r2SCAN meta-GGA run on Ge2HfPt (010) surface (Pmn21, #31), 11.5 Å thin film finished: electron work function = 3.87 eV
rVV10 run on cubic zirconium nitride (001) surface, 11.4 Å thin film finished: electron work function = 2.57 eV; vs experimental value: ZrN (Fm-3m): work function = 3.9 eV